First-principles data

| formula | system | theory | remark | smallest-magnitude principal component of the indium-115 hyperfine interaction [MHz] | ¹¹⁵In A-tensor principal component (middle in magnitude) [MHz] | ¹¹⁵In hyperfine A-tensor eigenvalue with the largest absolute value [MHz] |
|---|---|---|---|---|---|---|
| bixbyite In2O3 | vanadium on the In site, charge 0, spin 1, on the In site with 6 O at a mean 2.19 Å, about C2 symmetry, nucleus: In with 6 O at 2.16 to 2.21 Å, 3.34 Å from the atom with the most spin, mean of 2 alike | HSE06 | the isotropic part lacks core polarization | 51.8 | 51.9 | 54.5 |